Calculations on L12 Ni$_3$Fe in Pm$\bar{3}$m (+2.4% biaxial strain in (001), no Poisson relaxation) with PBEsol yield a net magnetic moment of 1.20 μB per atom. When unstrained Fe0.25Ni0.75 (Pm-3m) is measured, the saturation moment per atom is 1.22 μB (single crystal, 300 K, atomically ordered, volume magnetization).
With r2SCAN, we obtain for monoclinic LuPd$_2$Au in C2/m a volume of 17.2 Å³ per atom.
With SevenNet-0 (machine-learned potential), we obtain for trigonal TiCrSi$_3$C$_5$ in P3m1 an elastic constant C44 of 45.34 GPa, a Poisson's ratio (Hill average) of 0.343, a longitudinal speed of sound in a polycrystal of 8.395 km/s, a transverse speed of sound in a polycrystal of 4.105 km/s and an elastic Debye temperature of 620.7 K.
Calculations on trigonal BaLaAu$_2$Zn$_2$ in P$\bar{3}$m1 with HSE06 yield a bulk modulus of 50 GPa.
With PBEsol, we obtain for tetragonal Hg$_2$AgInSe$_4$ in I$\bar{4}$2m a formation energy of -0.29 eV per atom.
Calculations on trigonal ZrHfS$_3$Te in P3m1 (biaxially strained by +0.5% in the (0001) plane) with r2SCAN+rVV10 (remark: without LO-TO splitting) yield a highest zone-center phonon frequency of 320 cm⁻¹.
Calculations on orthorhombic K$_2$NaSbS$_2$Se$_2$ in Fmm2 with HSE06 yield a calculated band gap of 2.67 eV.
Calculations on trigonal InGaTe in P3m1 (-2% strain applied along the [0001] axis) with r2SCAN yield a lattice constant a of 4.273 Å, a lattice constant c of 5.219 Å, a density of 6.280 g/cm³, a mean distance to the nearest neighbour of 2.949 Å, a shortest distance from In to its first shell of neighbours of 2.996 Å and a longest distance from In to its first shell of neighbours of 3.144 Å.
Calculations on trigonal Pb$_2$GeSi in P3m1 with PBEsol (remark: without LO-TO splitting) yield a highest zone-center phonon frequency of 430 cm⁻¹.
With vdW-DF3-opt2, we obtain for rhombohedral BaTiO3 in R3m (+1.5% uniaxial strain along [11-20]) a calculated band gap of 2.21 eV. In experiments on BaTiO3 (P4mm), the band gap is 3.3 eV (n-type).
With OFR2, we obtain for tetragonal ZrPtAg in I4mm a formation energy of -0.68 eV per atom.
Calculations on BaZn3Si in R3m with r2SCAN yield a volume of 23.0 Å³ per atom.